First-principles data

| Compound | Symmetry | System | Theory | Remark | Result |
|---|---|---|---|---|---|
| ordered AgAl0.5Ga0.5Te2 | No. 82 | - | AM05 | - | calculated bandgap 0.7 eV |
| Cd4HgSe2Te3 | R3m | (010) surface, 6.7 Å film | HSEsol | - | E_vac − E_CBM 3.8 eV |
| Rb2NaRuF6 | Fm-3m | (110) surface, 9.0 Å film | PBEsol+DMFT | doubtful: the result may have an error that comes from the set-up or the analysis | quasiparticle mass enhancement 1.000 |
| GeS | - | nitrogen replacing sulfur in a sheet, doped with 3.7% nitrogen | DFT-LDA | doubtful: a missing or small moment may come from starting with too little spin, or none | work function 5.9 eV |